Compound, System, Method, Remark, Initial-state contribution to the Ga 1s binding energy shift from the average over Ga atoms in the defect-free film [eV], "Ga 1s BE shift (initial state only, same atom, defective minus pristine) [eV]"
amorphous InGaZnO4 generated with a cooling rate of 270 K/ps, "Ga atom (bonded to 4 O; 2.63 Å from the defect) at an O vacancy (charge +2; the missing O was bonded to 1 In, 1 Ga and 2 Zn; nearest metals In at 2.4 Å, Zn at 2.4 Å, Ga at 2.6 Å, Zn at 3.0 Å and Zn at 3.2 Å)", r²SCAN, "not checked against measurements; a learned potential made the glass; without the cell's charged background, about 0.2 eV higher per unit of positive charge; with the core hole its sign may differ", 0.04, 0.18